When the Fe_Ga–B_Ga center in GaN (gallium(III) nitride) (ground-state structure at each charge state q) is calculated with HSE06 (remark: not checked against measurements), the defect relaxation volume in charge state -1 at EF = E_VBM is -10.7 Å³, the relaxation volume in charge state -1 with the Fermi level at the conduction band minimum is -16.8 Å³, the change in formation energy per unit tensile biaxial strain in the (001) plane for charge state -1 with the Fermi level at the valence band maximum is 215 meV/%, the minimum ∂E_form/∂ε over orientations, uniaxial tension along [100] with lateral relaxation, charge state -1, Fermi level at Ev is 47 meV/% and the maximum strain derivative of the defect formation energy over orientations, uniaxial tension along [100], charge state -1, Fermi level at the VBM is 88 meV/%. When an O atom (in C4H12NO3Si; bonded to O and Si; accepting an H bond from O) of the adsorbed product of the step O-SiH2(NEt2)* + O3 → O-SiH(NEt2)(OOOH)* (earlier: SiH2(NEt2)2 binds at O-H and loses NEt2 as HNEt2) on (101)-oriented α-cristobalite SiO2 with a single-silanol surface concentration of 4.9 × 10¹⁴ cm⁻² (0.61 nm⁻² coverage) is calculated with r2SCAN ΔSCF on r2SCAN+rVV10 geometries (remark: its lab check passed, but had no case like this; the product may have lower forms; less sure, as electrons probably drifted into a level that the hole pulls down), the O 1s core-level binding energy (CLBE, from the surface's pre-adsorption vacuum level, aligned to one measured peak) is 538.75 eV, the O 1s core-level shift with respect to the substrate line is 0.78 eV and the final-state (screening) contribution to the O 1s binding energy shift from the substrate line is -0.79 eV. We ran RPBE on a Fe monomer on bare ZrN(100) (no chemical reaction with the support) (remark: the same calculation in r2SCAN+rVV10 missed its lab check) and found that its adsorption energy relative to the isolated gas-phase atom (positive = exothermic) is 2.35 eV. We ran r2SCAN+rVV10 on Ga substituting for Ti at the head-to-tail 90° (101) domain wall in tetragonal PbTiO3 (q = -1, defect site (0.5, 0.5, 0.5) in the nonpolar parent cell, 89 Å² of wall per defect) (remark: not checked against measurements; the periodic cell distorts the wall's potential step; uncorrected for its images' field, which can attract the wall; a lower bound) and found that its ΔE_barrier for the DW to pass the defect, overall, easier direction is 0.123 eV and its overall migration barrier of the domain wall past the defect in the harder direction is 0.124 eV. When the nearest metal to an H on metal at an O vacancy holding one H (charge -1; with two electrons trapped on metals) in amorphous In-Ga-Zn-O (In:Ga:Zn = 2:3:1) is calculated with r2SCAN (remark: such values missed their lab check; a learned potential made the glass; some sites may ionize in a larger cell; some sites include a lasting rearrangement of the glass; most sites are probably less stable than at charge +1), the mean absolute ⁶⁷Zn quadrupolar coupling constant C_Q over 4 sites where that atom is Zn is 30.1 MHz, the smallest magnitude of C_Q = e²qQ/h for ⁶⁷Zn among 4 sites where the species is Zn is 17.4 MHz, the largest absolute ⁶⁷Zn NQCC (C_Q) of 4 sites with Zn in that position is 48.7 MHz and the SD (1σ) of abs(C_Q) for ⁶⁷Zn over 4 Zn sites is 15.3 MHz. We ran r2SCAN on r2SCAN+rVV10 geometries on an unsupported 6-cation-layer Hf0.5Zr0.5O2 (-111) slab cleaved from the monoclinic P21/c phase (Hf and Zr in alternate planes, 2×1 cell, bare, doped with 2 La for Hf and 1 O vacancy per 88 Å² cell, dopants in the outermost cation layer) (remark: not checked against measurements) and found that its La dopant formation energy with hexagonal La2O3 as source and monoclinic HfO2 as sink is -0.668 eV per La and its vacuum-level step change ΔΔE_vac (doped minus undoped, dopant side minus opposite side) is -0.82 eV. We ran PBE0-D3(BJ)/SMD//B3LYP-D4 with no outer waters on CN⁻ binding to [In(H2O)6]³⁺ in water (giving [In(CN)(H2O)5]²⁺ + H2O) (ligand, in any protonation state: cyanide) (remark: the same calculation in ωB97M-V/SMD missed its lab check; the method's mean absolute error on like measurements is 10.0 log units) and found that its lg K for complex formation at 25 °C is 16.9. When the gas-phase insertion Nb(CH3)3Cl2 + SiCl2 → Nb(SiCl2CH3)(CH3)2Cl2 is calculated with transition-state theory with Eckart tunneling on PW6B95-D3(BJ)//ωB97X-D3(BJ) (remark: the same calculation in ωB97M-V missed its lab check on rates; a lower saddle may exist; may be far slower at low pressure), the decadic logarithm of the reaction rate constant in cm³ per molecule per second at 100 °C in the high-pressure limit is -16.2, the decadic logarithm of the reaction rate constant in cm³ per molecule per second at 200 °C in the high-pressure limit is -15.9, the decadic logarithm of the reaction rate constant in cm³ per molecule per second at 300 °C in the high-pressure limit is -15.7 and the decadic logarithm of the reaction rate constant in cm³ per molecule per second at 400 °C in the high-pressure limit is -15.5. We ran r2SCAN on an unsupported (110) film with a thickness of 0.57 nm, made of CuAl2 (copper dialuminide) in No. 140 ([1-1-1] transport at 300 K, 5-atomic-layer slab with two Al-terminated surfaces, each cleaved 1.35 Å above the underlying Al layer) (remark: not checked against measurements) and found that its bulk-normalized conductivity (CRTA, same τ as bulk) is 0.661. When C on Si's site next to N on Si's site in diamond cubic Si in Fd-3m (net spin 1 μB at charge 0 and 0 μB at charge -1) is calculated with DD-r2SCAN (remark: such values missed their lab check), the PL FWHM (0 K, electron capture, initial charge 0) is 0.15 eV and the spectral width of the emission at T = 0 K (h⁺ capture, initial q = -1) is 0.15 eV. When an O vacancy (charge 0; 3.1 Å into the amorphous HfO2 from the interface; nearest its centre are Zn at 1.7 Å, Hf at 2.1 Å and Hf at 2.1 Å) in a stack of non-crystalline HfO2 layer over a non-crystalline InGaZn4O7 underlayer is calculated with PBEsol on HSE06 geometries (remark: atoms' shifts narrowly missed their lab check; one small model of the interface; includes a wider rearrangement of the stack), the defect-induced Hf 4f BE shift in the initial-state approximation (one atom, 2.6 Å from the defect center) is -0.14 eV, the defect-induced O 1s BE shift in the initial-state approximation (one atom, 2.7 Å from the defect center) is 0.20 eV, the defect-induced O 1s BE shift in the initial-state approximation (one atom, 3.0 Å from the defect center) is -0.07 eV, the defect-induced initial-state O 1s binding-energy shift averaged over 2 atoms 3.1 Å from the defect center is 0.15 eV, the defect-induced O 1s BE shift in the initial-state approximation (one atom, 3.2 Å from the defect center) is -0.02 eV and the initial-state contribution to the defect-induced O 1s binding-energy shift ΔEB of an individual atom 3.3 Å from the defect center (algebraically lower of 2 distinct shifts at that distance) is 0.06 eV. When the reaction Co(tmeda)Cl2* → Co(CH3N(CH2)CH2CH2N(CH3)CH3)Cl2* + H* on Co/Si-terminated CoSi(100) precovered with 3.8 I per nm² (1.56 nm² cell, tmeda: tetramethylethylenediamine) is calculated with harmonic transition-state theory on rev-vdW-DF2 (remark: this method missed its lab check on clean surfaces' barriers; the search may have missed a lower arrangement of the layer; may be too fast, as any rise to the separated fragments isn't counted), the log10 of the forward rate coefficient in s⁻¹ at 200 °C is -1.1, the log10 of the forward rate coefficient in s⁻¹ at 300 °C is 1.1 and the log10 of the forward rate coefficient in s⁻¹ at 400 °C is 2.7. When the (100) face of CdSe (cadmium(II) selenide) in No. 216 (18.4 Å slab, relaxed (1×1) cell, cleaved between planes 1.53 Å apart, Se- and Cd-terminated faces, topmost Cd atom of the Cd-terminated face) is calculated with r2SCAN (remark: may depend on the slab's thickness), the outward displacement from the ideal bulk position is -0.92 angstrom, the in-plane displacement from the bulk position is 1.66 angstrom, the partial charge from Bader analysis is 0.50 e, the closest Cd-Se contact is 2.774 angstrom and the site-resolved magnetic moment is 0.00 Bohr magnetons. When Ti on Hf's site next to interstitial H in HfO2 in Pca21 (charge -2, spin 1/2, about C1 symmetry, nucleus: Hf with 7 O at 2.02 to 2.30 Å, 3.72 Å from the atom with the most spin) is calculated with r2SCAN on HSE06 geometries (remark: hardly checked against measurements for such a metal; the electron may be partly the host's own; the isotropic part lacks core polarization), the isotropic component of the ¹⁷⁷Hf hyperfine tensor is 4.53 MHz and the dipolar ¹⁷⁷Hf hyperfine coupling constant T (A∥ = a_iso + 2T) is 0.16 MHz. When Ga on Si's site near the interface of SiO2 on the polar faces of GaN (3.5 Å into the amorphous SiO2 from interface 1, the Ga face, (0001), of GaN against SiO2, at a site bonded to 4 O) is calculated with HISS (remark: one site in one model; shallow levels aren't counted), the energetically favoured charge state with EF at the top of the GaN valence band is 0.00 e and the stable charge q at the GaN conduction-band edge Fermi level position is -1 e. When an N atom (bonded to 3 C; one of 2 alike) of intact adsorbed 1,3-dimethylimidazol-2-ylidene on bare Co(0001) (coverage 1.19 per nm²) is calculated with PBEsol ΔSCF on r2SCAN+rVV10 geometries (remark: its lab check passed, but had no case like this; the hole is probably overscreened in this small cell), the N 1s BE (vs. EF, one-point calibration to experiment) is 400.68 eV. We ran PBEsol on a kink in the step along [001] on the (110) surface of W in Im-3m (unreconstructed, from the vicinal (14 7 -1) surface with kinks 11.0 Å apart and terraces 6.7 Å wide, for the W atom with 12 neighbours within 3.28 Å) and found that its displacement u⊥ from the bulk lattice site (normal to the vicinal plane, positive outwards) is 0.03 angstrom, its average relative bond-length change Δd/d_bulk is -0.4 % and its εd − EF (occupied states only) is -2.69 eV. We ran HSEsol on F on O's site next to Sc on Hf's site in HfZrO4 in Pc (an ordered alloy, in its lowest form at each charge) (remark: not checked against measurements) and found that its lowest principal value of the defect elastic dipole, q = -2, Fermi energy at the valence-band maximum (expansion positive) is -1.6 eV, its median eigenvalue of Pij for q = -2 and EF = Ev (positive = lattice expansion) is 8.6 eV and its maximum principal elastic dipole, charge -2, EF − E_VBM = 0 (positive for expansion) is 17.0 eV. We ran HSE06 on the Hf_La–F_O center in A-type lanthanum(III) oxide (ground-state structure at each charge state q) (remark: the supercell may bias an open shell's anisotropy; unreliable, as a carrier is only weakly bound; not checked against measurements) and found that its defect level E(+2/+1) − Ev, hydrostatic strain with ΔV/V₀ = -1.5% is 4.731 eV, its defect level E(+2/+1) − Ev, hydrostatic strain with ΔV/V₀ = +1.5% is 4.652 eV, its ε(+2/+1) − E_VBM at -2% biaxial (001) strain is 4.723 eV, its ε(+2/+1) − E_VBM at +2% biaxial (001) strain is 4.581 eV, its (+2/+1) charge transition level above the VBM at -1% strain under uniaxial stress along [100], most favorable defect orientation is 4.665 eV and its (+2/+1) charge transition level above the VBM at +1% strain under uniaxial stress along [100], most favorable defect orientation is 4.638 eV. When one impact of a neutral 15 eV Ar atom on bare Si0.5Ge0.5(100)-p(2×2) with asymmetric dimers (incident along the normal, aimed at a point 0.1 Å from the highest atom, which is Ge, on a line that passes 0.09 Å from Ge at the top and 1.84 Å from Ge 1.7 Å below the top, slab at 0 K, depths below the host's highest atom, negative above it) is calculated with r2SCAN molecular dynamics (remark: the slab is thin for this impact; one trajectory, not a mean), the instantaneous depth of the bombarding particle 78.2 fs into the trajectory is -2.07 angstrom. When an O atom (neighbours Ga at 1.86 Å (which has 4 O), In at 2.23 Å (5 O), In at 2.26 Å (6 O), In at 2.59 Å (6 O); 2.4 Å from the defect) at an O vacancy (charge +2; the missing O was bonded to 3 In and 1 Ga; nearest metals In at 1.9 Å, In at 2.2 Å, Ga at 2.4 Å, In at 2.6 Å and In at 3.3 Å) in amorphous In-Ga oxide (In:Ga = 3:1) is calculated with HSE06 ΔSCF on r2SCAN geometries (remark: not checked against measurements; a learned potential made the glass; without the cell's charged background, about 0.2 eV higher per unit of positive charge), the oxygen 1s core-level binding energy minus its mean value in the film without defects is 0.80 eV. We ran HSE06 on C on Si's site with added H near the interface of HfO2 on Si(001) (3.2 Å into the Si from interface 1, the upper (001) face of Si against HfO2) (remark: one site in one model; one charge is only metastable; the passivant doesn't stay bonded at the defect; its depth differs with its charge; this method missed its lab check) and found that its (+1/0) charge transition level above the Si VBM is 1.55 eV. We ran r2SCAN+rVV10 on aniline adsorbed on β-Si3N4(10-10) with 4.5 NH2 and 4.5 NH per nm² (non-dissociative adsorption, θ = 0.76 nm⁻²) and found that its Bader net charge on the adsorbed molecule or its fragments is 0.01 e and its E_vac(after adsorption) − E_vac(before adsorption) is -0.05 eV. We ran LAK on r2SCAN geometries on an O atom (bonded to 3 In and 1 Zn; 2.71 Å from the defect) at an O vacancy holding two H (charge 0; as two H on metals; the missing O was bonded to 3 In; nearest metals In at 1.9 Å, In at 2.3 Å, In at 2.4 Å, Zn at 3.2 Å and Zn at 3.3 Å) in amorphous In-Zn-O with In:Zn = 1:1 (remark: such values missed their lab check; a learned potential made the glass; includes a lasting rearrangement of the glass; the sign means little, as η is near 1) and found that its nuclear quadrupole coupling constant C_Q of ¹⁷O is 1.56 MHz.